First-principles data

1. hcp Ru(0001) / melt-quenched TaN (thickness ≈ 15 Å) / hcp Ru(0001) trilayer, lowest-energy structure of 3 small-cell samples, stack written from bottom to top, close-packed directions parallel: r2SCAN meta-GGA (remark: a learned potential made the glass) σ_Bader(Ru, bottom) -0.3 e/nm², areal Bader charge density of the TaN 4.7 e/nm², net Bader charge per unit area of the upper Ru -4.5 e/nm²